Simulation summary

Q: What does transition-state theory on optB88-vdW//r²SCAN+rVV10 give for the reaction HfCp(NMe2)3 → Hf(C5H5)(NMe2)2* + NMe2* (HfCp(NMe2)3 = (cyclopentadienyl)tris(dimethylamido)hafnium) at a full inhibitor layer of ethanethiol (bound by EtSH → C2H5S* + ½ H2; 6.1 per nm²) on clean (110) facet of W (1.48 nm² supercell, gas pressure 10 Pa) (remark: not checked against measurements; from a constrained structure, not a true saddle; with estimated vibrations)?
A: The base-10 logarithm of the unimolecular rate constant from the adsorbed state in s⁻¹ at 250 °C is -47.5.

Q: What does optB88-vdW//r²SCAN+rVV10 give for the reaction Co(CO)3(NO) → Co(CO)3* + NO* at a full inhibitor layer of aniline (bound by aniline → C6H6N* + ½ H2; 5.4 per nm²), less one molecule per cell, on bare Cu(111) (1.48 nm² cell) (remark: not checked against measurements; from a constrained structure, not a true saddle; the top may be a constrained point on the way into the layer)?
A: The transition-state energy relative to the separated reactants is 0.73 eV and the change in transition-state energy due to the inhibitor (inhibited − uninhibited, most favorable site on each) is 0.96 eV.

Q: What does transition-state theory on HSE06-D3(BJ)//r²SCAN+rVV10 give for the reaction Ru(PhEt)(Et-chd) → Ru(PhEt)* + Et-chd (with further changes of bonds; Ru(PhEt)(Et-chd) = (1-ethyl-1,4-cyclohexadiene)(ethylbenzene)ruthenium) on α-cristobalite SiO₂(101) (Si-H coverage 4.9 nm⁻²) (1.63 nm² supercell, gas pressure 10 Pa) (remark: r2SCAN+rVV10 missed its lab check on sticking probabilities; a lower path may exist; an upper limit; from a constrained structure, not a true saddle; with estimated vibrations)?
A: The Ea(from adsorbed state, 250 °C) in the Arrhenius rate law is 1.48 eV, the base-10 logarithm of the unimolecular rate constant from the adsorbed state in s⁻¹ at 250 °C is -0.8 and the log10 of the reactive sticking coefficient at 250 °C is -11.7.

Task: estimate the r²SCAN+rVV10 result for bis(acetylacetonato)dicarbonylruthenium adsorbed on a full inhibitor layer of aniline (bound by aniline → C6H6N* + ½ H2; 4.5 per nm²) on bare TiN(100) (1.78 nm² cell) (remark: not checked against measurements).
Answer: energy change on adsorption of the intact molecule (negative if bound) -0.63 eV

Q: What does transition-state theory on r²SCAN+rVV10 give for H2O adsorbed on a full inhibitor layer of 2,2,6,6-tetramethyl-3,5-heptanedione (enol) (bound by Hthd → C11H19O2* + ½ H2; 1.9 per nm²) on bare Ru(0001) (1.57 nm² cell, gas at 10 Pa) (remark: this method missed its lab check on layers' densities and losses; the reference surface relaxed to a lower form)?
A: The lg θeq for molecular adsorption at 250 °C, with no reactions considered is -0.2.

Task: estimate the r²SCAN+rVV10 result for H2 adsorbed on amorphous MoO3 with 4.1 OH per nm² (a model of molybdenum's native oxide), carrying the product of O-H* + Mo(NMe2)4 → O-Mo(NMe2)3* + HNMe2 (surface cell area 1.46 nm²) (remark: not checked against measurements; includes a rearrangement of the surface; its electronic state is in doubt; one patch of a glass that a learned potential made; the precursor's own reaction is doubtful).
Answer: energy change on adsorption of the intact molecule (negative if bound) -0.07 eV

Q: What does ωB97M-V//r²SCAN+rVV10 give for the reaction N-H* + Ru(tmm)(CO)3 → N-Ru(CO)3(tmm·H)* (Ru(tmm)(CO)3 = tricarbonyl(trimethylenemethane)ruthenium) at a full inhibitor layer of pinacolborane (bound by HBpin + H* → BC6H12O2* + H2; 1.7 per nm²), less one molecule per cell, on amorphous Si₃N₄ with surface densities of 4.3 NH₂ and 4.3 NH per nm² (surface cell area 1.16 nm²) (remark: not checked against measurements; its edge-sharing tetrahedra may be unusually reactive; one patch of a glass that a learned potential made; the slab has a lower form)?
A: The transition-state energy relative to the separated reactants is 0.51 eV, the activation barrier from the adsorbed state is 1.40 eV, the change in transition-state energy due to the inhibitor (inhibited − uninhibited, most favorable site on each) is -0.04 eV and the reaction energy to the adsorbed products, relative to the separated reactants is -0.23 eV.

Q: What does transition-state theory on rev-vdW-DF2//r²SCAN+rVV10 give for the reaction Ru(C6H6)(chd·H)* + H2 → RuH(C6H6)* + chd·H2 on Si(100)-(2×1), with one H on each dimer atom, carrying the product of Si-H* + Ru(C6H6)(chd) → Si-Ru(C6H6)(chd·H)* (1.18 nm² supercell, gas pressure 10 Pa) (remark: not checked against measurements; a higher saddle may lie on the way; a lower path may exist; the saddle covers only part of the step)?
A: The base-10 logarithm of the unimolecular rate constant from the adsorbed state in s⁻¹ at 250 °C is 2.1.

Q: What does transition-state theory on ωB97M-V//r²SCAN+rVV10 give for the reaction O-H* + Hf(NMe2)4 → O-Hf(NMe2)3* + HNMe2 (Hf(NMe2)4 = tetrakis(dimethylamido)hafnium) at a full inhibitor layer of (3-aminopropyl)triethoxysilane (bound by APTES + H* → SiC7H18NO2* + C2H6O; 1.7 per nm²), less one molecule per cell, on amorphous HfO2 with 6.7 OH per nm² (1.19 nm² cell, gas at 10 Pa) (remark: not checked against measurements; one patch of a glass that a learned potential made; the reference layer relaxed to a lower form; with estimated vibrations)?
A: The Ea(from adsorbed state, 250 °C) in the Arrhenius rate law is 0.39 eV, the base-10 logarithm of the unimolecular rate constant from the adsorbed state in s⁻¹ at 250 °C is 9.4, the base-10 logarithm of the reverse rate coefficient in s⁻¹ at 250 °C is 7.4 and the log10 of the reactive sticking coefficient at 250 °C is 0.0.

Task: estimate the optB88-vdW//r²SCAN+rVV10 result for H2 adsorbed on amorphous WO3 with 4.1 OH per nm² (a model of tungsten's native oxide), carrying the product of O-H* + Ru(C6H6)(chd) → O-Ru(C6H6)(chd·H)* (surface cell area 1.46 nm²) (remark: not checked against measurements; one patch of a glass that a learned potential made).
Answer: energy change on adsorption of the intact molecule (negative if bound) -0.12 eV

Task: estimate the r²SCAN+rVV10 result for the reaction C2H5O* → C2H4O + H* at a full inhibitor layer of ethanol (bound by EtOH + OH* → C2H5O* + H2O; 5.7 per nm²) on native oxide of Co metal (wurtzite CoO(0001) model, 5.7 bridging OH groups per nm²) (surface cell area 1.40 nm²) (remark: this method missed its lab check on layers' densities and losses; an unconfirmed saddle; the saddle may be that of another motion).
Answer: ΔE‡ 1.31 eV

Task: estimate the HSE06-D3(BJ)//r²SCAN+rVV10 result for the reaction Ru(dmbd)(CO)3 → Ru(dmbd)(CO)2* + CO (Ru(dmbd)(CO)3 = tricarbonyl(2,3-dimethylbutadiene)ruthenium) on amorphous Al₂O₃ bearing 7.2 fluorine atoms per square nanometer (surface cell area 1.11 nm²) (remark: not checked against measurements; one patch of a glass that a learned potential made; the slab has a lower form).
Answer: reaction energy to the adsorbed products, relative to the separated reactants 0.19 eV, reaction energy between isolated reactants and isolated products 0.38 eV and by-product desorption energy 0.19 eV